First-principles data

[r2SCAN] CuAu-ordered GaAlAs2 (P-4m2), Pt on Al's site, an ordered alloy: distance from the Pt atom to its nearest neighbour, As (charge +2) = 2.42 Å, displacement of the Pt atom from the lattice site (charge +2) = 0.01 Å, distance from the Pt atom to its nearest neighbour, As (charge -2) = 2.43 Å, displacement of the Pt atom from the lattice site (charge -2) = 0.07 Å
[scalar-relativistic LDA] isolated Cr⁰–Mn⁰ atom pair, zero of energy at infinitely separated atoms, lowest electronic state obtained (remark: not checked against measurements): interaction energy (1.8 Å apart) = -1.773 eV, interaction energy (2 Å apart) = -1.733 eV, interaction energy (2.2 Å apart) = -1.664 eV
[optB86b-vdW on r2SCAN geometries] WSi2 (I4/mmm), Ag on W's site (remark: not checked against measurements; may not be converged with the cell's size): solution energy (against bulk Ag and bulk W) = 3.72 eV
[PBEsol] WRh3 (P63/mmc, #194) (remark: not checked against measurements): ballistic conductance per area (across the (0001) plane) = 0.796 ×10¹⁵ S/m², ballistic conductance per area (across the (10-10) plane) = 0.657 ×10¹⁵ S/m², ballistic conductance per area (across the (11-20) plane) = 0.653 ×10¹⁵ S/m², ballistic conductance per area (across the (10-11) plane) = 0.811 ×10¹⁵ S/m², ballistic conductance per area (mean over all planes) = 0.755 ×10¹⁵ S/m²